DFT results

At the r2SCAN + transition-state theory with r2SCAN vibrations level, W (Im-3m) (remark: this method missed its lab check on diffusion in compounds, but not in pure metals) shows a -d ln D/d(1/kBT) at 300 °C, D being the net-transport (not tracer) diffusivity of W of 5.50 eV, a log10 of the mass-transport (non-tracer) diffusion coefficient of W in cm²/s at 100 °C of -75.5, a log10 of the mass-transport (non-tracer) diffusion coefficient of W in cm²/s at 300 °C of -49.6, a log10 of the mass-transport (non-tracer) diffusion coefficient of W in cm²/s at 400 °C of -42.4, a diffusion prefactor D0 for net transport of tungsten, not tracer of 0.05 cm²/s and an activation volume for net-transport (non-tracer) diffusion of W of 0.69 atomic volumes. According to ωB97X-D3(BJ), gaseous MoCl(CO)3⁺ (triplet, cation of: tricarbonylchloromolybdenum) has a zero point energy (ZPE) of 0.685 eV, a min. harmonic vib. freq. of 50 cm^-1 and an ω_max (harmonic) of 2287 cm^-1.